Calculated properties

| formula | symmetry | system | functional | remark | surface energy γ [J/m2] |
|---|---|---|---|---|---|
| Au5Zn2Al2 | C2/m | (110) surface plane, 8.2 Å thick film | PET-OMAD-S (machine-learned potential) | - | 1.01 |
| Au2GaSn2 | Cmc21 | (010) surface plane, 19.4 Å thick film | HSE06 | doubtful: it includes the strain energy of another functional's geometry | 0.59 |
| Nb2BAs | P63/mmc | (11-20) surface, 6.7 Å film | PBEsol | - | 2.91 |
| ordered In0.2Al0.8Sb | I-4 | (100) surface plane, 4.9 Å thick film | HISS+SOC | doubtful: it includes the strain energy of another functional's geometry | 1.04 |